DFT results

MgAs2 [I4122] by r2SCAN meta-GGA (remark: the crystal is unstable) → energy required to release solid arsenic -0.04 eV per As atom